Simulation summary

wurtzite HgTe (P6_3mc); r2SCAN+rVV10; magnetic moment per atom 0.00 μ_B/atom
Zn2AuSbO6 (P-1); r2SCAN+rVV10; magnetic moment per atom 0.00 μ_B/atom
TbMgPb (I4/mmm); r2SCAN (remark: 4f moments left out); magnetic moment per atom 0.00 μ_B/atom
Cu2RuO5 (P2/m); HSE06 (remark: the magnetic order is undecided); magnetic moment per atom 0.12 μ_B/atom
Li5N (Pmmm); r2SCAN; magnetic moment per atom 0.00 μ_B/atom
S (Pnnm); HSE06+D3; magnetic moment per atom 0.00 μ_B/atom
Ga6B (P6_3/mcm); r2SCAN; magnetic moment per atom 0.00 μ_B/atom
anosovite-type Ta3N5; r2SCANh; magnetic moment per atom 0.00 μ_B/atom